Crystal & System & Theory & Remark & Core-level C 1s binding energy (from the vacuum level of the adsorbate-free surface, calibrated to one measured line) [eV] \\
\hline
α-cristobalite SiO2(101) with 4.9 single silanols per nm² & C atom (in a molecule with no bond to the surface; bonded to 3 H and C) of intact adsorbed HNEtMe, coverage 0.61 per nm² & HSE06 ΔSCF on r²SCAN+rVV10 geometries & its lab check passed, but had no case like this; at best metastable, as a reacted form is lower & 290.35 \\
fluorinated monoclinic HfO2(001), with 7.6 bridging F per nm² & C atom (bonded to 3 H and N; one of 2 alike) of intact adsorbed HNMe2, coverage 0.95 per nm² & r²SCAN ΔSCF on r²SCAN+rVV10 geometries & its lab check passed, but had no case like this; one of several forms of this termination; the surface is metastable, as it has a lower form & 291.46 \\
wurtzite (B4) ZnO with a bare (10-10) surface & C atom (in C5HF6O2; bonded to O and 2 C; one of 2 alike) of reacted hexafluoroacetylacetone (enol) (split into C5HF6O2 (on Zn) and H (on O)), θ = 0.75 nm⁻² & PBEsol ΔSCF on r²SCAN+rVV10 geometries & its lab check passed, but had no case like this; other products may be lower; less sure, as electrons probably drifted into a level that the hole pulls down & 292.29 \\
bare (0001) surface of α-Al2O3 & C atom (bonded to N and 3 C) of intact adsorbed Ta(NtBu)(NEt2)3, θ = 0.73 nm⁻² & PBEsol ΔSCF on r²SCAN+rVV10 geometries & its lab check passed, but had no case like this; partly dissociated, with a bond stretched by over 18% & 291.60 \\